First-principles data

Calculations on a full inhibitor layer of HCOOH (bound by HCOOH + OH* → CHO2* + H2O) on a-Al2O3 slab with 7.2 surface OH per nm² (1.11 nm² cell, 4.5 molecules per nm²) with r2SCAN+rVV10 (remark: this method missed its lab check on layers' densities and losses; one patch of a glass that a learned potential made; sensitive to the site; the slab has a lower form) yield a total reaction energy of the layer divided by its number of molecules of -0.40 eV and a ΔE for re-adding the most weakly bound molecule to the layer of -0.07 eV.